Calculations on LaInI (lanthanum indium iodide) [#166] with r2SCAN+rVV10 yield an average volume per atom of 36.5 Å3/atom.